Computed values

complex of one oxygen vacancy and 2 hydrogen atoms near the interface of amorphous Al2O3 with the β-Ga2O3(-201) substrate, d_int = 0.7 Å (in a-Al2O3, from interface #2)
functional: HISS
remark: one site in one model; the passivant doesn't stay bonded at the defect; its depth differs with its charge; the same calculation in HSE06 missed its lab check
transition level above valence band of β-Ga2O3 (+4/+2): 3.69 eV